{"formula": "carborundum (SiC)", "sg": "P63mc", "case": "90° Shockley partial on (0001), 4H polytype, Burgers vector 1/3⟨1-100⟩, line along ⟨11-20⟩, glide plane (0001), core structure: glide set, with the double-period reconstruction, dipole array with cores 19 Å apart", "xc": "r2SCAN", "remark": "not checked against measurements", "length of the most compressed Si-C bond, C core [angstrom]": 1.82, "maximum Si–C bond length at the C core [angstrom]": 2.00, "d_min(C-C) at the C core [angstrom]": 1.68, "max. C-C bond length, C core [angstrom]": 1.69}